Simulation summary

[r2SCAN] NbSb (P213) (remark: doubtful): electron-phonon coupling parameter = 0.997, mean free path of electrons at 300 K = 1.408 nm
[r2SCAN] Cu₂Na (Fd3̄m, #227): electron-phonon coupling parameter = 0.180, mean free path of electrons at 300 K = 22.57 nm
[r2SCAN] Mg2AlSi (Amm2), on the lattice of Mg2GaSi: electron-phonon coupling parameter = 0.323, mean free path of electrons at 300 K = 17.47 nm
[r2SCAN] Cu₂STe (P4̄m2, #115), +2.4% equibiaxial strain in (100): electron-phonon coupling parameter = 0.492, mean free path of electrons at 300 K = 6.104 nm
[r2SCAN] NbW₂TiC₂ (Pm, #6): electron-phonon coupling parameter = 0.365, mean free path of electrons at 300 K = 7.409 nm
[r2SCAN] Sn₂Ti (Fddd, #70): electron-phonon coupling parameter = 0.258, mean free path of electrons at 300 K = 10.57 nm
[PBEsol] GaPd₂Pt (Fmmm, #69): electron-phonon coupling parameter = 0.471, mean free path of electrons at 300 K = 7.537 nm
[r2SCAN] nickel diphosphide (Pnnm, #58): electron-phonon coupling parameter = 0.118, mean free path of electrons at 300 K = 26.82 nm
[r2SCAN] Nb₂V₂CN₃ (Pmm2, #25): electron-phonon coupling parameter = 0.356, mean free path of electrons at 300 K = 3.867 nm
[r2SCAN] RuTiC (Pmn2₁, #31): electron-phonon coupling parameter = 0.403, mean free path of electrons at 300 K = 3.455 nm
[r2SCAN] C54-titanium disilicide: electron-phonon coupling parameter = 0.298, mean free path of electrons at 300 K = 12.11 nm
[r2SCAN] cubic silicon diphosphide: electron-phonon coupling parameter = 0.165, mean free path of electrons at 300 K = 19.38 nm
[r2SCAN] MoTaNb2W4 (C2/m): electron-phonon coupling parameter = 0.231, mean free path of electrons at 300 K = 18.53 nm
[PBEsol] dititanium oxide (Cmcm, #63): electron-phonon coupling parameter = 0.326, mean free path of electrons at 300 K = 5.792 nm
[r2SCAN] AlGaPd (F4̄3m, #216) (remark: doubtful: two programs disagree under PBEsol): electron-phonon coupling parameter = 0.552
[r2SCAN] Zr3HfN4 (Pmm2): electron-phonon coupling parameter = 0.426, mean free path of electrons at 300 K = 7.805 nm
[r2SCAN] WVCN (P3m1, #156), under uniaxial strain of +1.6% in the [112̄0] direction, other dimensions fixed (remark: doubtful): electron-phonon coupling parameter = 0.104, mean free path of electrons at 300 K = 16.84 nm
[PBEsol] zirconium disilicide (Cmmm, #65): electron-phonon coupling parameter = 0.311, mean free path of electrons at 300 K = 10.76 nm
[PBEsol] NaCl-type zirconium monophosphide: electron-phonon coupling parameter = 0.648, mean free path of electrons at 300 K = 4.216 nm
[PBEsol] AuSb (Fm3̄m, #225) (remark: doubtful: two programs disagree under PBEsol): electron-phonon coupling parameter = 0.807
[PBEsol] Ni₄TiMg (F4̄3m, #216), in the unit cell of MgHfNi₄: electron-phonon coupling parameter = 0.173, mean free path of electrons at 300 K = 5.310 nm
[r2SCAN] Mo₅Ta₃ (Im3̄m, #229): electron-phonon coupling parameter = 0.237, mean free path of electrons at 300 K = 18.82 nm
[r2SCAN] MgScNi4 (F-43m): electron-phonon coupling parameter = 0.155, mean free path of electrons at 300 K = 9.824 nm
[r2SCAN] Cu₂NiIr (Pmm2, #25): electron-phonon coupling parameter = 0.387, mean free path of electrons at 300 K = 4.993 nm
[r2SCAN] Zr₃CN₂ (Cm, #8): electron-phonon coupling parameter = 1.010, mean free path of electrons at 300 K = 2.155 nm
[r2SCAN] Zn₂CuAg (Pmmn, #59), in the unit cell of PdCuZn₂: electron-phonon coupling parameter = 0.309, mean free path of electrons at 300 K = 19.30 nm
[r2SCAN] Al₄NiRhRu₂ (Pmm2, #25), under uniaxial strain of -3% in the [100] direction, other dimensions fixed: electron-phonon coupling parameter = 0.096, mean free path of electrons at 300 K = 39.16 nm
[r2SCAN] Ti₄CN₃ (Pmmm, #47): electron-phonon coupling parameter = 0.599, mean free path of electrons at 300 K = 4.714 nm
[PBEsol] Y3TiO (Pm-3m), on the lattice of Y3ZrO: electron-phonon coupling parameter = 0.467, mean free path of electrons at 300 K = 2.504 nm
[PBEsol] LaBa₃ (Pmm2, #25), in the unit cell of Ba₃Sr (remark: doubtful): electron-phonon coupling parameter = 0.584, mean free path of electrons at 300 K = 2.260 nm
[PBEsol] TiTaN₂ (Cmc2₁, #36), in the unit cell of TaWN₂: electron-phonon coupling parameter = 0.432, mean free path of electrons at 300 K = 3.753 nm
[PBEsol] TaTi3C2 (Pm), on the lattice of HfTi3C2: electron-phonon coupling parameter = 0.576, mean free path of electrons at 300 K = 3.591 nm